Simulation summary

Crystal & Symmetry & Functional & Electron mass m* in the basal (ab) plane [m0] & c-axis electron effective mass [m0] \\
\hline
silver gallate (AgGaO2) & I-42d & DFT-r2SCAN & 0.23 & 0.21 \\